First-principles data

r2SCAN meta-GGA predicts that the (110) surface of HfNH (F-43m) (7.0 Å film) has a surface energy of 1.59 J/m².
HSE12s gives the (10-10) surface of NiPdGe (P-62m, no. 189) (film thickness 5.4 Å) (remark: doubtful: it includes the strain energy of another functional's geometry) a surface energy of 1.60 J/m².